First-principles data

O2 on W(110) at an oxygen coverage of 1/4 ML; HSE06 (our DFT code); O2 dissociation barrier: 0.02 eV; dissociative chemisorption energy ΔE_diss of O2: -8.04 eV; work function Φ before O2 reaches the surface: 4.87 eV
O2 on clean Pt(111); r2SCAN (our DFT code, free layers: 2, k points: 12, layers: 4); O2 dissociation barrier: 0.00 eV; dissociative chemisorption energy ΔE_diss of O2: -2.32 eV; work function Φ before O2 reaches the surface: 5.69 eV
O2 on a Pd monolayer on Ru(0001) with 1/4 ML of preadsorbed O; r2SCAN (VASP, free layers: 2, k points: 12, layers: 4); O2 dissociation barrier: 0.94 eV; dissociative chemisorption energy ΔE_diss of O2: -0.13 eV; work function Φ before O2 reaches the surface: 5.97 eV
O2 on a monolayer of Mo on W(110), with oxygen at 1/4 ML; HSE06 (VASP); O2 dissociation barrier: 0.06 eV; dissociative chemisorption energy ΔE_diss of O2: -7.21 eV; work function Φ before O2 reaches the surface: 4.73 eV
O2 on Pt_ML/Ir(111) (θ_O = 3/8 ML, O away from the pair); r2SCAN (our DFT code, free layers: 2, k points: 12, layers: 4, spin orbit: False, vacuum ang: 18); O2 dissociation barrier: 0.82 eV; dissociative chemisorption energy ΔE_diss of O2: 0.45 eV; work function Φ before O2 reaches the surface: 6.10 eV
O2 on Os(0001) with 3/8 ML of preadsorbed O away from the pair; r2SCAN (VASP, free layers: 2, k points: 12, layers: 4, spin orbit: False); O2 dissociation barrier: 0.00 eV; dissociative chemisorption energy ΔE_diss of O2: -4.02 eV; work function Φ before O2 reaches the surface: 5.59 eV
O2 on clean Zr(0001); the mean of r2SCAN and BEEF-vdW; O2 dissociation barrier: 0.00 eV; dissociative chemisorption energy ΔE_diss of O2: -12.04 eV; work function Φ before O2 reaches the surface: 4.28 eV
O2 on Pd(111) with 3/8 ML of preadsorbed O next to the pair; the mean of r2SCAN and BEEF-vdW; O2 dissociation barrier: 1.2 eV; dissociative chemisorption energy ΔE_diss of O2: 0.10 eV; work function Φ before O2 reaches the surface: 6.20 eV
O2 on Nb(110) with 3/8 ML of preadsorbed O away from the pair; HSE06 (VASP); O2 dissociation barrier: 0.03 eV; dissociative chemisorption energy ΔE_diss of O2: -9.71 eV; work function Φ before O2 reaches the surface: 4.52 eV
O2 on Ru(0001) at an oxygen coverage of 1/2 ML; r2SCAN (our DFT code, free layers: 2, k points: 12, layers: 4); O2 dissociation barrier: 0.00 eV; dissociative chemisorption energy ΔE_diss of O2: -3.92 eV; work function Φ before O2 reaches the surface: 5.91 eV
O2 on Ti(0001) at an oxygen coverage of 3/4 ML; r2SCAN (VASP); O2 dissociation barrier: 0.00 eV; dissociative chemisorption energy ΔE_diss of O2: -10.51 eV; work function Φ before O2 reaches the surface: 4.63 eV
O2 on a monolayer of Ru on Re(0001), with oxygen at 1/4 ML; BEEF-vdW (VASP, spin orbit: False, vacuum ang: 15); O2 dissociation barrier: 0.00 eV; dissociative chemisorption energy ΔE_diss of O2: -3.79 eV; work function Φ before O2 reaches the surface: 5.35 eV